First-principles data

[r²SCAN+rVV10] PbTe (Cmcm): DOS-weighted average of E − E_VBM over occupied Te 5p states = -1.86 eV
[r²SCAN] ordered GeTe0.2Se0.8 (C2/m): DOS-weighted average of E − E_VBM over occupied Te 5p states = -3.61 eV, number of electrons in occupied 4p states per Se atom = 4.3, DOS-weighted average of E − E_VBM over occupied Se 4p states = -3.76 eV
[r²SCAN+rVV10] Rb3TlAu6Se5 (P31m): DOS-weighted average of E − E_VBM over occupied Au 5d states = -3.07 eV, number of electrons in occupied 4p states per Se atom = 4.7, DOS-weighted average of E − E_VBM over occupied Se 4p states = -2.49 eV
[r²SCAN+rVV10] CsLaMnS3 (Cmcm): DOS-weighted average of E − E_VBM over occupied Mn 3d states = -2.42 eV, number of electrons in occupied 3p states per S atom = 4.9, DOS-weighted average of E − E_VBM over occupied S 3p states = -2.02 eV
[r²SCAN+rVV10] BaCeAgTe2Se (Cmcm): DOS-weighted average of E − E_VBM over occupied Ce 4f states = -0.17 eV, number of electrons in occupied 5s states per Te atom = 1.8, DOS-weighted average of E − E_VBM over occupied Te 5s states = -10.82 eV, number of electrons in occupied 5p states per Te atom = 4.9, DOS-weighted average of E − E_VBM over occupied Te 5p states = -2.30 eV, number of electrons in occupied 4p states per Se atom = 4.9
[r²SCAN] Cs3(B12H12)I (R-3m): DOS-weighted average of E − E_VBM over occupied I 5p states = -0.28 eV
[r²SCAN+rVV10] Cu2InGaTe4 (I-4): DOS-weighted average of E − E_VBM over occupied Ga 4s states = -7.46 eV, number of electrons in occupied 4p states per Ga atom = 1.9, number of electrons in occupied 5s states per Te atom = 1.7, DOS-weighted average of E − E_VBM over occupied Te 5s states = -11.82 eV, number of electrons in occupied 5p states per Te atom = 4.4, DOS-weighted average of E − E_VBM over occupied Te 5p states = -3.34 eV
[r²SCAN+rVV10] PtIn2I8 (C2/m): DOS-weighted average of E − E_VBM over occupied I 5p states = -1.82 eV
[r²SCAN] SrGdAgS3 (C2/m): DOS-weighted average of E − E_VBM over occupied S 3p states = -2.61 eV
[r²SCAN+rVV10] TlPtH2Cl8 (C2/m): DOS-weighted average of E − E_VBM over occupied H 1s states = -6.13 eV, number of electrons in occupied 3p states per Cl atom = 5.3, DOS-weighted average of E − E_VBM over occupied Cl 3p states = -2.86 eV
[r²SCAN+rVV10] CdGa2TeSe3 (P1): DOS-weighted average of E − E_VBM over occupied Te 5s states = -10.47 eV, number of electrons in occupied 5p states per Te atom = 4.4, DOS-weighted average of E − E_VBM over occupied Te 5p states = -1.87 eV, number of electrons in occupied 4p states per Se atom = 4.6, DOS-weighted average of E − E_VBM over occupied Se 4p states = -2.38 eV
[r²SCAN+rVV10] BaIn2Br6 (R3): DOS-weighted average of E − E_VBM over occupied Br 4p states = -2.11 eV